Calculated properties

Within r2SCAN meta-GGA, the (100) surface of GeTcO4 in I41md is found to have an electron work function of 6.18 eV.

The (211) surface of Fe2Pd6B in Fm-3m was studied in r2SCAN meta-GGA, where its electron work function equals 4.64 eV.

Within r2SCAN meta-GGA, the (111) surface of Ta3W in P4/mmm is found to have an electron work function of 4.45 eV.

Within r2SCAN meta-GGA, the (100) surface of Zr3Ti2Fe2Pd4Sn5 in P42/nmc is found to have an electron work function of 4.22 eV.

The (110) surface of SrHgSn in F-43m was studied in r2SCAN+rVV10, where its electron work function equals 3.61 eV.

the (11-23) TlZn2AuO4 surface in R-3m was studied in r2SCAN meta-GGA, where its electron work function equals 5.92 eV.

the (001) Mn2Ir3Al2 surface in I4/mmm was studied in r2SCAN meta-GGA, where its electron work function equals 2.94 eV.

Within r2SCAN meta-GGA, the (211) ordered PtIn1.5Al0.5 surface in Ibam is found to have an electron work function of 4.13 eV.

the (110) rutile manganese dioxide surface was studied in r2SCAN+U, where its electron work function equals 7.56 eV. In the lab, MnO2 (β, P42/mnm) shows a work function of 5.38 eV (pyrolytic, high vacuum after heat treatment).

The (010) surface of Co2Be in Pnma was studied in r2SCAN meta-GGA, where its electron work function equals 4.66 eV.

the (01-12) Th2PaAuAs2 surface in P-3m1 was studied in r2SCAN+rVV10, where its electron work function equals 3.42 eV.

Within DFT (PBEsol), the (001) PbZr2O2 surface in I4/mmm is found to have an electron work function of 5.04 eV.

Within r2SCAN meta-GGA, the (21-31) surface of Ag6SnF12 in R-3 is found to have an electron work function of 6.61 eV.

Within r2SCAN meta-GGA, the (10-10) surface of Sc2Ni3Si in P63/mmc (no spin) is found to have an electron work function of 3.65 eV.

the (210) B20-type manganese monogermanide surface was studied in DFT (PBEsol), where its electron work function equals 4.65 eV.

Within r2SCAN meta-GGA, the (331) Mn5FeIr3 surface in Cmcm is found to have an electron work function of 4.74 eV.

the (013) Ba2SrCu3O7 surface in Pmmm was studied in r2SCAN meta-GGA, where its electron work function equals 5.35 eV.

the (112) tetragonal Heusler Rh2FeSb surface was studied in r2SCAN meta-GGA, where its electron work function equals 4.50 eV.

the (100) V8WGe surface in P2/m was studied in r2SCAN meta-GGA, where its electron work function equals 3.82 eV.

the (131) VCo3Pd2 surface in C2/m was studied in DFT (PBEsol), where its electron work function equals 4.92 eV.

the (210) MnFe3 surface in Fm-3m was studied in r2SCAN meta-GGA, where its electron work function equals 4.02 eV.

Within r2SCAN meta-GGA, the (101) surface of Fe4Co3Ni in P4/mmm is found to have an electron work function of 4.33 eV.

Within DFT (PBEsol), the (001) MoFe3Al6Si2 surface in P4/nmm is found to have an electron work function of 3.26 eV.

The (12-32) surface of CoPd3S in R-3c was studied in DFT (PBEsol), where its electron work function equals 4.99 eV.

Within r2SCAN+rVV10, the (110) In2Ge2Te surface in I41/amd is found to have an electron work function of 4.53 eV.

Within r2SCAN meta-GGA, the (11-22) Ti3Mn2Si3 surface in P63/mcm is found to have an electron work function of 4.10 eV.

Within r2SCAN meta-GGA, the (110) LiMnNiGe surface in F-43m is found to have an electron work function of 3.41 eV.

the (110) Pm3Ag2 surface in P4/mmm was studied in r2SCAN meta-GGA, where its electron work function equals 3.04 eV.

the (310) Fe4Be3Si surface in I4/mcm was studied in DFT (PBEsol), where its electron work function equals 4.51 eV.

the (10-11) Li2Co surface in R-3m was studied in r2SCAN meta-GGA, where its electron work function equals 3.05 eV.

Within r2SCAN meta-GGA, the (100) L10 NiPt surface in P4/mmm is found to have an electron work function of 4.74 eV.

the (10-12) Sc2VFe3 surface in P63/mmc was studied in r2SCAN meta-GGA, where its electron work function equals 3.37 eV.